Simulation summary

We ran r2SCAN on nickel on the palladium site (Ni_{Pd}) (12-fold site) in La3Pd5Si (C2/m, no. 12) (1 in 20) and found that its a is 10.67 angstrom, its lattice parameter b is 13.21 angstrom, its unit-cell edge length c is 7.473 angstrom, its average bond length at the dopant site (2 nearest neighbors) is 2.315 angstrom and its relative change in mean atomic volume is -0.651 %.
We ran HSE06+D3 on SnTeS4 (C2/m, no. 12) and found that its a is 12.43 angstrom, its lattice parameter b is 3.705 angstrom, its unit-cell edge length c is 6.445 angstrom, its D_calc is 4.253 g/cm3, its mean nearest-neighbor separation is 2.579 angstrom and its β angle of the conventional unit cell is 99.88 deg.
When iron on the palladium site (Fe_{Pd}) in CsCl-type PdIn (6.25% Fe) is calculated with PBEsol, the a is 3.242 angstrom, the average bond length at the dopant site (8 nearest neighbors) is 2.774 angstrom and the relative change in mean atomic volume is -0.540 %.
When Ag substituting for Zn in FrZnAs (P-6m2) (1 in 12) is calculated with r2SCAN, the a is 4.273 angstrom, the unit-cell edge length c is 6.059 angstrom, the average bond length at the dopant site (3 nearest neighbors) is 2.584 angstrom and the relative change in mean atomic volume is 0.656 %.